Computed values

crystal	symmetry	case	theory	result
Ga2Li2Se3S	No. 5	-	PET-MAD-S 1.6+D3(BJ) (machine-learned potential)	formation energy -1.12 eV per atom
ZnLaSi	No. 187	(11-20) slab, t_film = 4.2 Å	AM05	density of states within about 0.2 eV of the Fermi level 1.004 states/eV per atom
AlIn3PAsSb2	Amm2	-	PET-OMat-S (machine-learned potential)	shear modulus (Hill average) 24.18 GPa; Young's modulus (Hill average) 61.90 GPa; highest zone-centre vibration of the computed cell 313.2 cm⁻¹; energy of mixing from Al4PAsSb2 and In4PAsSb2 in the Amm2 structure 18.97 meV/atom; Poisson's ratio (Hill average) 0.280; Vickers hardness (empirical estimate) 3.652 GPa
silver indium diselenide	No. 166	-	LDA	density of states within about 0.2 eV of the Fermi level 0.366 states/eV per atom; mean Fermi velocity 4.284 10⁵ m/s
Ir5V3	No. 38	-	PET-OMat-S (machine-learned potential)	formation energy -0.49 eV per atom
AlZr3N	No. 63	Pb_{Zr} defect (14-fold site), 5.56% Pb-doped	r²SCAN	lattice constant a 3.330 Å; lattice constant b 11.61 Å; lattice constant c 9.120 Å; mean distance from the doped site to its 2 nearest neighbours 2.529 Å; change in volume per atom 0.752 %
CoSc2As	No. 38	(010) slab, t_film = 10.7 Å	GGA-PBEsol	surface energy 1.62 J/m²
Cd2BeTe3	No. 36	-	r²SCAN	electron effective mass 0.14 electron masses